Within ωB97M-V/SMD//B3LYP-D4, the SiH3-SiH3/NH2O⁻ etch reaction (silicon cluster model, Si-Si bond breaking, aqueous) (3 further explicit waters, etchant at 1 mol/L, associative path) (remark: this method missed its lab check; the vibrations don't confirm a saddle) is found to have an electronic energy of the second transition state relative to the separated reactants (Si-O forms and Si-Si breaks) of -4.9 kJ/mol.
HO2⁻ oxidation of the Si–C bond of the low-k organosilicate model cluster Si(OSiH3)2(OH)–CH3 in water (3 further explicit waters, etchant at 1 mol/L, multistep oxidation) was studied in ωB97M-V/SMD//B3LYP-D4 (remark: this method missed its lab check; probably too high, as this functional overestimates saddles with a long O-O bond), where its TS2 electronic energy relative to the reactant asymptote, concerted C-O formation, Si-C and O-O cleavage with H transfer equals 54.4 kJ mol⁻¹.